Computed values

r²SCAN gives Cu2V2O7 (P-1) a stiffness coefficient c11 of 161 GPa, a stiffness coefficient c12 of 68.0 GPa, a stiffness coefficient c13 of 70.5 GPa, a stiffness coefficient c22 of 102 GPa, a stiffness coefficient c23 of 51.9 GPa and a stiffness coefficient c33 of 122 GPa.
r²SCAN gives Co2RhS4 (Imma) a stiffness coefficient c11 of 189 GPa, a stiffness coefficient c12 of 63.7 GPa, a stiffness coefficient c13 of 67.4 GPa, a stiffness coefficient c22 of 178 GPa, a stiffness coefficient c23 of 73.4 GPa and a stiffness coefficient c33 of 178 GPa.
r²SCAN predicts that PdAuSe4 (P2/m) has a stiffness coefficient c11 of 44.4 GPa, a stiffness coefficient c12 of 28.1 GPa, a stiffness coefficient c13 of 13.8 GPa, a stiffness coefficient c22 of 125 GPa, a stiffness coefficient c23 of 29.3 GPa and a stiffness coefficient c33 of 58.9 GPa.
r²SCAN gives TiRhPdIn (I-4m2) a stiffness coefficient c11 of 200 GPa, a stiffness coefficient c12 of 170 GPa, a stiffness coefficient c13 of 150 GPa, a stiffness coefficient c33 of 254 GPa, a stiffness coefficient c44 of 80.9 GPa and a stiffness coefficient c66 of 118 GPa.
r2SCAN+U predicts that MnIn2SnO6 (R-3) has a stiffness coefficient c11 of 294 GPa, a stiffness coefficient c12 of 122 GPa, a stiffness coefficient c13 of 55.6 GPa, a stiffness coefficient c33 of 121 GPa, a stiffness coefficient c44 of 34.4 GPa and a stiffness coefficient c14 of 2.8 GPa.
r²SCAN gives V3Ru3Pt2 (Pmmm) a stiffness coefficient c11 of 403 GPa, a stiffness coefficient c12 of 189 GPa, a stiffness coefficient c13 of 177 GPa, a stiffness coefficient c22 of 388 GPa, a stiffness coefficient c23 of 196 GPa and a stiffness coefficient c33 of 378 GPa.
r2SCAN+rVV10 predicts that CrAmO6 (C2) has a stiffness coefficient c11 of 45.1 GPa, a stiffness coefficient c12 of 46.8 GPa, a stiffness coefficient c13 of 8.4 GPa, a stiffness coefficient c22 of 223 GPa, a stiffness coefficient c23 of 19.6 GPa and a stiffness coefficient c33 of 31.2 GPa.
r²SCAN gives SrMoO3(HAsO4)·H2O (C2/c) a stiffness coefficient c11 of 63.4 GPa, a stiffness coefficient c12 of 18.2 GPa, a stiffness coefficient c13 of 23.3 GPa, a stiffness coefficient c22 of 93.1 GPa, a stiffness coefficient c23 of 43.7 GPa and a stiffness coefficient c33 of 71.3 GPa.